| Crystal | Space group | Method | ρ × λ (worst axis) [×10⁻¹⁶ Ω m²] |
|---|---|---|---|
| La$_2$AuGe$_2$ | C2/m | DFT-r2SCAN | 88.4 |